{"compound": "BaSrAl4", "space_group": "Imm2", "method": "r²SCAN", "density of states within about 0.2 eV of the Fermi level [states/eV per atom]": 0.130, "Drude plasma energy (mean over directions) [eV]": 2.058, "resistivity times mean free path, ρλ (mean over directions) [10⁻¹⁶ Ω m²]": 70.40}
{"compound": "Ti3CuRh2", "space_group": "P4/mmm", "method": "LDA", "density of states within about 0.2 eV of the Fermi level [states/eV per atom]": 1.123}
{"compound": "Ru3V2", "space_group": "#139", "method": "HSE", "density of states within about 0.2 eV of the Fermi level [states/eV per atom]": 0.521}
{"compound": "GaHf2C", "space_group": "#160", "method": "GGA-PBEsol", "density of states within about 0.2 eV of the Fermi level [states/eV per atom]": 0.273, "mean Fermi velocity [10⁵ m/s]": 5.868}
{"compound": "CuNiRuTa", "space_group": "#119", "method": "HSE", "density of states within about 0.2 eV of the Fermi level [states/eV per atom]": 0.388, "mean Fermi velocity [10⁵ m/s]": 5.871}
{"compound": "Mo2Ge", "space_group": "#139", "method": "GGA-PBEsol", "density of states within about 0.2 eV of the Fermi level [states/eV per atom]": 0.642, "mean Fermi velocity [10⁵ m/s]": 4.512, "Drude plasma energy (mean over directions) [eV]": 5.353, "Drude plasma energy (in the basal plane) [eV]": 5.322, "Drude plasma energy (along c) [eV]": 5.415, "resistivity times mean free path, ρλ (mean over directions) [10⁻¹⁶ Ω m²]": 9.467}
{"compound": "InZrSc2", "space_group": "#123", "system": "+1% equibiaxial strain in (001)", "method": "LDA", "density of states within about 0.2 eV of the Fermi level [states/eV per atom]": 0.989, "mean Fermi velocity [10⁵ m/s]": 2.814, "energy relative to the unstrained cell [meV/atom]": 0.562, "mean in-plane stress, positive in tension [GPa]": 0.628}
{"compound": "Ru3MoSi2", "space_group": "#123", "method": "GGA-PBEsol", "density of states within about 0.2 eV of the Fermi level [states/eV per atom]": 0.418}
{"compound": "HfZn3", "space_group": "Pm-3m", "method": "LDA", "density of states within about 0.2 eV of the Fermi level [states/eV per atom]": 0.592, "mean Fermi velocity [10⁵ m/s]": 4.772, "shear modulus (Hill average) [GPa]": 53.69, "Young's modulus (Hill average) [GPa]": 141.1, "elastic constant C11 [GPa]": 161.8, "elastic constant C12 [GPa]": 109.2}
{"compound": "AlTi4GeN2", "space_group": "#187", "method": "r²SCAN+D3(BJ)-ATM", "density of states within about 0.2 eV of the Fermi level [states/eV per atom]": 0.424}
{"compound": "MnNi2Al", "space_group": "Fm-3m", "method": "GGA-PBEsol", "density of states within about 0.2 eV of the Fermi level [states/eV per atom]": 0.671, "mean Fermi velocity [10⁵ m/s]": 4.211, "spin polarisation near the Fermi level [%]": -32.25, "largest spin moment on one atom [μB]": 3.250}
{"compound": "ZnIr2Ba2", "space_group": "#71", "method": "WC", "density of states within about 0.2 eV of the Fermi level [states/eV per atom]": 0.775}
{"compound": "AlTi2Mo", "space_group": "#225", "system": "cell parameters taken from MoMn2Al", "method": "r²SCAN", "density of states within about 0.2 eV of the Fermi level [states/eV per atom]": 0.649, "mean Fermi velocity [10⁵ m/s]": 3.451}
{"compound": "Ge7C", "space_group": "Amm2", "system": "+0.8% biaxial strain in the (001) plane", "method": "HSE12", "density of states within about 0.2 eV of the Fermi level [states/eV per atom]": 0.044, "energy relative to the unstrained cell [meV/atom]": 1.295, "mean in-plane stress, positive in tension [GPa]": 1.272}
{"compound": "Ag3CuTi2", "space_group": "#187", "system": "+0.75% equibiaxial strain in (11-20)", "method": "TM", "density of states within about 0.2 eV of the Fermi level [states/eV per atom]": 0.762, "energy relative to the unstrained cell [meV/atom]": 1.027, "mean in-plane stress, positive in tension [GPa]": 1.750}
{"compound": "GaAl3In2Zn2Sr2", "space_group": "#5", "system": "cell parameters taken from Sr2Zn2In2Cd3Ga", "method": "GGA-PBEsol", "density of states within about 0.2 eV of the Fermi level [states/eV per atom]": 0.332}
{"compound": "BaPt2Cu4", "space_group": "I4/mmm", "method": "GGA-PBEsol", "density of states within about 0.2 eV of the Fermi level [states/eV per atom]": 0.393, "shear modulus (Hill average) [GPa]": 45.96, "Young's modulus (Hill average) [GPa]": 123.5, "elastic constant C11 [GPa]": 186.3, "elastic constant C12 [GPa]": 121.9, "elastic constant C13 [GPa]": 80.59}
{"compound": "SrZnIn2Sn", "space_group": "I4mm", "method": "OFR2", "density of states within about 0.2 eV of the Fermi level [states/eV per atom]": 0.260}
{"compound": "ZnAu3", "space_group": "#139", "method": "r²SCAN", "density of states within about 0.2 eV of the Fermi level [states/eV per atom]": 0.288, "mean Fermi velocity [10⁵ m/s]": 12.31, "Drude plasma energy (mean over directions) [eV]": 8.406, "Drude plasma energy (in the basal plane) [eV]": 8.056, "Drude plasma energy (along c) [eV]": 9.066, "resistivity times mean free path, ρλ (mean over directions) [10⁻¹⁶ Ω m²]": 9.001}
{"compound": "In2NiLaSi", "space_group": "#44", "method": "HSE", "density of states within about 0.2 eV of the Fermi level [states/eV per atom]": 0.205}
{"compound": "TiPt2In", "space_group": "P4/mmm", "system": "on the lattice of ScPt2In", "method": "SOGGA", "density of states within about 0.2 eV of the Fermi level [states/eV per atom]": 0.692, "mean Fermi velocity [10⁵ m/s]": 3.386}
{"compound": "AlLa2Si2", "space_group": "#71", "system": "cell parameters taken from La2InSi2", "method": "HSE", "density of states within about 0.2 eV of the Fermi level [states/eV per atom]": 0.540}
{"compound": "Nb2Cu3", "space_group": "Immm", "method": "HSEsol", "density of states within about 0.2 eV of the Fermi level [states/eV per atom]": 0.502}
{"compound": "InZn3Ca", "space_group": "#107", "method": "r²SCAN", "density of states within about 0.2 eV of the Fermi level [states/eV per atom]": 0.402}
{"compound": "Sn2ZrTe6", "space_group": "#148", "method": "r²SCAN+D3(BJ)", "density of states within about 0.2 eV of the Fermi level [states/eV per atom]": 0.630}
{"compound": "La2PTe", "space_group": "#166", "method": "GGA-PBEsol", "density of states within about 0.2 eV of the Fermi level [states/eV per atom]": 0.435, "mean Fermi velocity [10⁵ m/s]": 5.199, "shear modulus (Hill average) [GPa]": 37.66, "Young's modulus (Hill average) [GPa]": 95.66, "elastic constant C11 [GPa]": 116.7, "elastic constant C12 [GPa]": 35.43}
{"compound": "Pt3AgCa2", "space_group": "#166", "method": "HSE", "density of states within about 0.2 eV of the Fermi level [states/eV per atom]": 0.423, "shear modulus (Hill average) [GPa]": 47.81, "Young's modulus (Hill average) [GPa]": 126.1, "elastic constant C11 [GPa]": 200.0, "elastic constant C12 [GPa]": 83.55, "elastic constant C13 [GPa]": 75.30}
{"compound": "CuAu4Si", "space_group": "#65", "method": "GGA-PBEsol", "density of states within about 0.2 eV of the Fermi level [states/eV per atom]": 0.305, "Drude plasma energy (mean over directions) [eV]": 7.282, "resistivity times mean free path, ρλ (mean over directions) [10⁻¹⁶ Ω m²]": 9.371}
{"compound": "Ge2S3Te", "space_group": "P3m1", "method": "r²SCAN+rVV10", "density of states within about 0.2 eV of the Fermi level [states/eV per atom]": 0.352}
{"compound": "ordered Ge0.5Si3.5C", "space_group": "#160", "system": "-2% equibiaxial strain in (0001)", "method": "GGA-PBEsol", "density of states within about 0.2 eV of the Fermi level [states/eV per atom]": 0.161, "energy relative to the unstrained cell [meV/atom]": 7.048, "mean in-plane stress, positive in tension [GPa]": -3.444}
{"compound": "Ru2SrGeAs", "space_group": "#107", "system": "+3% equibiaxial strain in (001)", "method": "HSE", "density of states within about 0.2 eV of the Fermi level [states/eV per atom]": 0.360, "energy relative to the unstrained cell [meV/atom]": 26.93, "mean in-plane stress, positive in tension [GPa]": 7.459}
{"compound": "Ga2In", "space_group": "#166", "method": "r²SCAN+SOC", "density of states within about 0.2 eV of the Fermi level [states/eV per atom]": 0.347, "mean Fermi velocity [10⁵ m/s]": 11.39}